Computed values

Compound, System, Theory, Remark, Shortest bond from adsorbate N to surface Mo [Å]
NH adsorbed on bare Mo(110), "coverage 0.89 per nm², intact", rev-vdW-DF2, -, 2.09
imidazole adsorbed on bare β-Mo2N(001), molecularly adsorbed at 0.69 per nm², rev-vdW-DF2, "the surface is metastable, as it has a lower form", 2.14